Computed values

1. monoclinic HfO$_2$, H-Sc pair (H$_\text{i}$–Sc$_\text{Hf}$), total magnetization (μB): 1 for q = +1, 0 for q = 0: DD-r2SCAN (remark: such values missed their lab check) vertical emission energy if radiative (electron capture at charge +1) 4.37 eV